Calculated properties

crystal, case, functional, remark, mean ICOHP of the intact back bonds to Nb before the modification (lifted surface N bonded to 3 H of the added atoms) [eV], mean ICOHP of the intact back bonds to Nb after the modification (lifted surface N bonded to 3 H of the added atoms) [eV]
"bare NbN(100) following hydrogen adsorption, 15.5 × 10¹⁴ cm⁻² H added", 0.78 nm² surface cell, r2SCAN+rVV10, "a rebuilt layer, which a real surface needn't reach; from a provisional projection", -3.49, -2.97